Formula  Case  Theory  Remark  Result
β-Si₃N₄(0001) slab capped with 6.0 OH/nm² and 6.0 NH/nm²  etch step (*N)2(*NH)SiF + HF(g) → (*N)(*NH)SiF2 + *NH (HF breaking the Si-N back bond (to *N)), 1.50 nm² cell  transition-state theory on HSE06-D3(BJ)//r2SCAN+rVV10  r2SCAN+rVV10 missed its lab check on barriers; a higher saddle may lie on the way; the saddle may be that of another motion; the surface is metastable, as it has a lower form  log10 of the rate constant in s⁻¹ for reaction from the adsorbed state at 25 °C -12.4; log10 of the rate constant in s⁻¹ for reaction from the adsorbed state at 250 °C -2.1; log10 of the rate constant in s⁻¹ for reaction from the adsorbed state at 600 °C 3.4
otherwise H-covered Ge(001)-2×1  reaction SiCl3* + H* → SiCl2* + HCl(g) (elimination from an adsorbed fragment; the group's Cl leaves with the other site's H, and its Si atom bonds to that site) at neighbouring atoms of two dimers in one row (Ge-SiCl3 and Ge-H), 2.56 nm² cell  transition-state theory on HSE06-D3(BJ)//r2SCAN+rVV10 with a ωB97M-V cluster correction  not checked against measurements  log10 k (k in s⁻¹) at 300 °C -14.4; log10 k (k in s⁻¹) at 400 °C -10.2; log10 k (k in s⁻¹) at 500 °C -7.1
(101) face of α-cristobalite (SiO₂) bearing 4.9 single silanols (≡Si–OH) per square nanometre  reaction O-Si(SiCl3)Cl2* + NH3 → O-SiCl2(NH2)* + SiHCl3 (co-reactant's ligand exchange; following O-H* + Si2Cl6 → O-Si(SiCl3)Cl2* + HCl; the grafted Si is bonded to one O of the surface; SiCl3 = trichlorosilyl), 1.63 nm² cell  transition-state theory on HSE06-D3(BJ)//r2SCAN+rVV10  r2SCAN+rVV10 missed its lab check on barriers  log10 of the rate constant (s⁻¹) for reaction from the adsorbed state at 300 °C 3.2; log10 of the rate constant (s⁻¹) for reaction from the adsorbed state at 400 °C 4.6
a-InGaZnO₄ with 6.9 OH/nm²  reaction O-SiCl3* + H2O → O-SiCl2(OH)* + HCl (co-reactant's ligand exchange; following O-H* + SiCl4 → O-SiCl3* + HCl; the grafted Si is bonded to one O of the surface), 1.16 nm² cell  transition-state theory on ωB97M-V//r2SCAN+rVV10  r2SCAN+rVV10 missed its lab check on barriers; a lower path may exist; one patch of a glass that a learned potential made  log10 of the rate constant in s⁻¹ from the adsorbed state at 300 °C 0.9; log10 of the rate constant in s⁻¹ from the adsorbed state at 400 °C 2.5
otherwise adsorbate-free Si(001)-(2×1)  reaction AlCl2* → AlCl* + Cl* (decomposition of an adsorbed fragment; the group's Cl moves to a surface Si atom that is three or more bonds from its site) at neighbouring atoms of two dimers in one row (Si-AlCl2 and Si-Cl), 2.36 nm² cell  transition-state theory on rev-vdW-DF2//r2SCAN+rVV10  r2SCAN+rVV10 missed its lab check on barriers; a higher saddle may lie on the way; the surface rearranged as it relaxed  log₁₀ k at 400 °C (barrier crossing, k in s⁻¹) 10.4; log₁₀ k at 600 °C (barrier crossing, k in s⁻¹) 10.8; log₁₀ k at 800 °C (barrier crossing, k in s⁻¹) 11.0; log₁₀ k at 1000 °C (barrier crossing, k in s⁻¹) 11.2
hydroxylated wurtzite ZnO(0001) surface with a bridging OH density of 5.6 nm⁻²  reaction O-Sn(iPr)(NMe2)2* + H2O → O-Sn(iPr)(NMe2)(OH)* + HNMe2 (co-reactant's ligand exchange; following O-H* + Sn(iPr)(NMe2)3 → O-Sn(iPr)(NMe2)2* + HNMe2; the grafted Sn is bonded to one O and one OH of the surface), 1.08 nm² cell  transition-state theory on rev-vdW-DF2//r2SCAN+rVV10  r2SCAN+rVV10 missed its lab check on barriers; a higher saddle may lie on the way; a lower path may exist; the barrier may be largely the molecule's release from another site; the polar slab has an unscreened field  log10 of the rate constant in s⁻¹ from the adsorbed state at 400 °C 6.6
hydroxyl-covered α-Al₂O₃(0001) surface bearing 15.3 bridging OH groups nm⁻²  reaction O-SiMe3* + [AlMe2(OiPr)]2 → O-Al2Me3(OiPr)2* + SiMe4 (inhibitor's displacement; following O-H* + SiMe3(NMe2) → O-SiMe3* + HNMe2; the grafted Si is bonded to one O of the surface), 1.37 nm² cell  transition-state theory on rev-vdW-DF2//r2SCAN+rVV10  not checked against measurements  log10 of the rate constant in s⁻¹ from the adsorbed state at 100 °C -37.5; log10 of the rate constant in s⁻¹ from the adsorbed state at 200 °C -27.0; log10 of the rate constant in s⁻¹ from the adsorbed state at 300 °C -20.1; log10 of the rate constant in s⁻¹ from the adsorbed state at 400 °C -15.2
otherwise clean InAs(001) with the β2(2×4) reconstruction  reaction Cl* + H* → HCl(g) (recombinative desorption) at a threefold atom at the trench's edge and the dimer atom that it bears (In-Cl and As-H), 2.96 nm² cell  transition-state theory on rev-vdW-DF2//r2SCAN+rVV10  r2SCAN+rVV10 missed its lab check on barriers; the products lie above the transition state  log10 k (k in s⁻¹) at 400 °C 6.4; log10 k (k in s⁻¹) at 550 °C 7.6; log10 k (k in s⁻¹) at 700 °C 8.4